{"formula": "hydroxylated monoclinic HfO2 (001) surface with 7.6 bridging OH/nm², after uptake of 5.7 HCl/nm²", "case": "in-plane supercell area: 1.05 nm2", "xc": "r2SCAN+rVV10", "remark": "a rebuilt layer, which a real surface needn't reach; from a provisional projection", "average O-Hf back-bond ICOHP before surface modification (bonds that stay intact, surface O that receives 1 added H) [eV]": -6.24, "⟨ICOHP⟩ of intact O–Hf backbonds, after modification, surface O with 1 added H [eV]": -4.63}